DFT results

We ran DFT (r2SCAN) on Y2HfO5 in #62 and found that its rms displacement at 298 K (Y, a) is 0.069 Å, its rms displacement at 298 K (Y, b) is 0.063 Å, its rms displacement at 298 K (Y, c) is 0.066 Å, its rms displacement at 298 K (Hf, a) is 0.058 Å, its rms displacement at 298 K (Hf, b) is 0.054 Å and its rms displacement at 298 K (Hf, c) is 0.060 Å. When ZnV2O4 in #88 is calculated with r2SCAN+U, the rms displacement at 298 K (Zn, c) is 0.072 Å, the rms displacement at 298 K (Zn, perpendicular to c) is 0.073 Å, the rms displacement at 298 K (V, c) is 0.062 Å, the rms displacement at 298 K (V, perpendicular to c) is 0.062 Å, the rms displacement at 298 K (O, c) is 0.069 Å and the rms displacement at 298 K (O, perpendicular to c) is 0.070 Å. We ran DFT (r2SCAN) on SrHfF6 in #14 and found that its rms displacement at 298 K (F, a) is 0.162 Å, its rms displacement at 298 K (F, b) is 0.165 Å and its rms displacement at 298 K (F, c) is 0.130 Å. When Cu4(NH3)(CN2)2 in #186 is calculated with DFT (r2SCAN), the rms displacement at 298 K (Cu, c) is 0.123 Å, the rms displacement at 298 K (Cu, perpendicular to c) is 0.139 Å, the rms displacement at 298 K (C, c) is 0.097 Å, the rms displacement at 298 K (C, perpendicular to c) is 0.122 Å, the rms displacement at 298 K (N, c) is 0.101 Å and the rms displacement at 298 K (N, perpendicular to c) is 0.145 Å. We ran DFT (r2SCAN) on CuMnAsS4 in #74 and found that its rms displacement at 298 K (Cu, a) is 0.105 Å, its rms displacement at 298 K (Cu, b) is 0.109 Å, its rms displacement at 298 K (Cu, c) is 0.104 Å, its rms displacement at 298 K (Mn, a) is 0.089 Å, its rms displacement at 298 K (Mn, b) is 0.085 Å and its rms displacement at 298 K (Mn, c) is 0.081 Å. We ran DFT (r2SCAN) on InBS2 in R-3m and found that its rms displacement at 298 K (In, c) is 0.232 Å, its rms displacement at 298 K (In, perpendicular to c) is 0.175 Å, its rms displacement at 298 K (B, c) is 0.129 Å, its rms displacement at 298 K (B, perpendicular to c) is 0.114 Å, its rms displacement at 298 K (S, c) is 0.134 Å and its rms displacement at 298 K (S, perpendicular to c) is 0.121 Å. We ran DFT (r2SCAN) on Sr3Mg2Cu2As4 in P-3m1 and found that its rms displacement at 298 K (As, c) is 0.093 Å and its rms displacement at 298 K (As, perpendicular to c) is 0.082 Å. We ran r2SCAN+U on YFeW2O8 in P-1 and found that its rms displacement at 298 K (Y, a) is 0.078 Å, its rms displacement at 298 K (Y, b) is 0.076 Å, its rms displacement at 298 K (Y, c) is 0.066 Å, its rms displacement at 298 K (Fe, a) is 0.079 Å, its rms displacement at 298 K (Fe, b) is 0.107 Å and its rms displacement at 298 K (Fe, c) is 0.103 Å. When Ti4GaC3 MAX phase is calculated with DFT (r2SCAN), the rms displacement at 298 K (Ti, c) is 0.052 Å, the rms displacement at 298 K (Ti, perpendicular to c) is 0.052 Å, the rms displacement at 298 K (Ga, c) is 0.060 Å, the rms displacement at 298 K (Ga, perpendicular to c) is 0.107 Å, the rms displacement at 298 K (C, c) is 0.062 Å and the rms displacement at 298 K (C, perpendicular to c) is 0.057 Å. When Li2EuSiO4 in #152 is calculated with DFT (r2SCAN), the rms displacement at 298 K (O, c) is 0.083 Å and the rms displacement at 298 K (O, perpendicular to c) is 0.082 Å. We ran DFT (r2SCAN) on yttrium borate (YBO3) in #63 and found that its rms displacement at 298 K (O, a) is 0.071 Å, its rms displacement at 298 K (O, b) is 0.071 Å and its rms displacement at 298 K (O, c) is 0.067 Å. When K2Mg(SeO3)2 in R-3m is calculated with DFT (r2SCAN), the rms displacement at 298 K (K, c) is 0.110 Å, the rms displacement at 298 K (K, perpendicular to c) is 0.151 Å, the rms displacement at 298 K (Mg, c) is 0.101 Å, the rms displacement at 298 K (Mg, perpendicular to c) is 0.085 Å, the rms displacement at 298 K (Se, c) is 0.089 Å and the rms displacement at 298 K (Se, perpendicular to c) is 0.084 Å. We ran DFT (r2SCAN) on MgTeO4 in #14 and found that its rms displacement at 298 K (Mg, a) is 0.074 Å, its rms displacement at 298 K (Mg, b) is 0.080 Å, its rms displacement at 298 K (Mg, c) is 0.075 Å, its rms displacement at 298 K (Te, a) is 0.052 Å, its rms displacement at 298 K (Te, b) is 0.051 Å and its rms displacement at 298 K (Te, c) is 0.049 Å. When K6IBr5 in #12 is calculated with r2SCAN+rVV10, the rms displacement at 298 K (Br, a) is 0.166 Å, the rms displacement at 298 K (Br, b) is 0.166 Å and the rms displacement at 298 K (Br, c) is 0.166 Å. We ran DFT (r2SCAN) on HfSnO4 in #109 and found that its rms displacement at 298 K (Hf, c) is 0.052 Å, its rms displacement at 298 K (Hf, perpendicular to c) is 0.064 Å, its rms displacement at 298 K (Sn, c) is 0.049 Å, its rms displacement at 298 K (Sn, perpendicular to c) is 0.058 Å, its rms displacement at 298 K (O, c) is 0.065 Å and its rms displacement at 298 K (O, perpendicular to c) is 0.078 Å. We ran DFT (r2SCAN) on ordered Hf0.5Zr0.5O2 in #65 and found that its rms displacement at 298 K (O, a) is 0.079 Å, its rms displacement at 298 K (O, b) is 0.079 Å and its rms displacement at 298 K (O, c) is 0.067 Å. When Sr3Mn2FeO9 in #164 is calculated with r2SCAN+U, the rms displacement at 298 K (Sr, c) is 0.076 Å, the rms displacement at 298 K (Sr, perpendicular to c) is 0.076 Å, the rms displacement at 298 K (Mn, c) is 0.051 Å, the rms displacement at 298 K (Mn, perpendicular to c) is 0.052 Å, the rms displacement at 298 K (Fe, c) is 0.058 Å and the rms displacement at 298 K (Fe, perpendicular to c) is 0.058 Å. We ran r2SCAN+U on K2TiF5 in #62 and found that its rms displacement at 298 K (K, a) is 0.123 Å, its rms displacement at 298 K (K, b) is 0.142 Å, its rms displacement at 298 K (K, c) is 0.145 Å, its rms displacement at 298 K (Ti, a) is 0.099 Å, its rms displacement at 298 K (Ti, b) is 0.085 Å and its rms displacement at 298 K (Ti, c) is 0.096 Å. We ran r2SCAN+rVV10 on C8H20Cu3N2O14P4 in #2 and found that its rms displacement at 298 K (P, a) is 0.112 Å, its rms displacement at 298 K (P, b) is 0.077 Å, its rms displacement at 298 K (P, c) is 0.101 Å, its rms displacement at 298 K (O, a) is 0.139 Å, its rms displacement at 298 K (O, b) is 0.101 Å and its rms displacement at 298 K (O, c) is 0.120 Å. When zirconium tetrafluoride (ZrF4) in #14 is calculated with DFT (r2SCAN), the rms displacement at 298 K (Zr, a) is 0.063 Å, the rms displacement at 298 K (Zr, b) is 0.062 Å, the rms displacement at 298 K (Zr, c) is 0.060 Å, the rms displacement at 298 K (F, a) is 0.099 Å, the rms displacement at 298 K (F, b) is 0.098 Å and the rms displacement at 298 K (F, c) is 0.094 Å. When K2Pt(NO2)4Br2 in P21/c is calculated with DFT (r2SCAN), the rms displacement at 298 K (N, a) is 0.135 Å, the rms displacement at 298 K (N, b) is 0.135 Å, the rms displacement at 298 K (N, c) is 0.132 Å, the rms displacement at 298 K (Br, a) is 0.124 Å, the rms displacement at 298 K (Br, b) is 0.147 Å and the rms displacement at 298 K (Br, c) is 0.148 Å. We ran DFT (r2SCAN) on Sr4GaRuO8 in #65 and found that its rms displacement at 298 K (Sr, a) is 0.084 Å, its rms displacement at 298 K (Sr, b) is 0.066 Å, its rms displacement at 298 K (Sr, c) is 0.084 Å, its rms displacement at 298 K (Ga, a) is 0.059 Å, its rms displacement at 298 K (Ga, b) is 0.064 Å and its rms displacement at 298 K (Ga, c) is 0.059 Å. We ran r2SCAN+U on Dy2NiMnO6 in P21/c and found that its rms displacement at 298 K (Dy, a) is 0.066 Å, its rms displacement at 298 K (Dy, b) is 0.060 Å, its rms displacement at 298 K (Dy, c) is 0.065 Å, its rms displacement at 298 K (Ni, a) is 0.061 Å, its rms displacement at 298 K (Ni, b) is 0.061 Å and its rms displacement at 298 K (Ni, c) is 0.059 Å. When strontium aluminosilicate (SrAl2Si2O8) in #165 is calculated with DFT (r2SCAN), the rms displacement at 298 K (O, c) is 0.089 Å and the rms displacement at 298 K (O, perpendicular to c) is 0.094 Å. When AlNbO4 in C2/m is calculated with DFT (r2SCAN), the rms displacement at 298 K (Al, a) is 0.070 Å, the rms displacement at 298 K (Al, b) is 0.072 Å, the rms displacement at 298 K (Al, c) is 0.064 Å, the rms displacement at 298 K (Nb, a) is 0.066 Å, the rms displacement at 298 K (Nb, b) is 0.053 Å and the rms displacement at 298 K (Nb, c) is 0.056 Å. We ran DFT (r2SCAN) on Sr2AgPtO6 in #14 and found that its rms displacement at 298 K (Ag, a) is 0.082 Å, its rms displacement at 298 K (Ag, b) is 0.081 Å, its rms displacement at 298 K (Ag, c) is 0.076 Å, its rms displacement at 298 K (Sr, a) is 0.096 Å, its rms displacement at 298 K (Sr, b) is 0.096 Å and its rms displacement at 298 K (Sr, c) is 0.094 Å. When Ge in P43212 is calculated with DFT (r2SCAN), the rms displacement at 298 K (Ge, c) is 0.089 Å and the rms displacement at 298 K (Ge, perpendicular to c) is 0.086 Å. We ran DFT (r2SCAN) on InGaIrO6 in #163 and found that its rms displacement at 298 K (O, c) is 0.079 Å and its rms displacement at 298 K (O, perpendicular to c) is 0.072 Å. When clinopyroxene zinc metasilicate in #15 is calculated with DFT (r2SCAN), the rms displacement at 298 K (Zn, a) is 0.099 Å, the rms displacement at 298 K (Zn, b) is 0.100 Å, the rms displacement at 298 K (Zn, c) is 0.076 Å, the rms displacement at 298 K (Si, a) is 0.068 Å, the rms displacement at 298 K (Si, b) is 0.076 Å and the rms displacement at 298 K (Si, c) is 0.064 Å. We ran DFT (r2SCAN) on GeB4O7 in #31 and found that its rms displacement at 298 K (Ge, a) is 0.072 Å, its rms displacement at 298 K (Ge, b) is 0.081 Å, its rms displacement at 298 K (Ge, c) is 0.068 Å, its rms displacement at 298 K (B, a) is 0.059 Å, its rms displacement at 298 K (B, b) is 0.059 Å and its rms displacement at 298 K (B, c) is 0.058 Å. When KBaFeO3 in Cmce is calculated with r2SCAN+U, the rms displacement at 298 K (K, a) is 0.144 Å, the rms displacement at 298 K (K, b) is 0.128 Å, the rms displacement at 298 K (K, c) is 0.145 Å, the rms displacement at 298 K (Ba, a) is 0.116 Å, the rms displacement at 298 K (Ba, b) is 0.089 Å and the rms displacement at 298 K (Ba, c) is 0.087 Å. We ran DFT (r2SCAN) on ordered YAgSe0.5S1.5 in #8 and found that its rms displacement at 298 K (Ag, a) is 0.127 Å, its rms displacement at 298 K (Ag, b) is 0.126 Å, its rms displacement at 298 K (Ag, c) is 0.190 Å, its rms displacement at 298 K (Y, a) is 0.094 Å, its rms displacement at 298 K (Y, b) is 0.096 Å and its rms displacement at 298 K (Y, c) is 0.091 Å.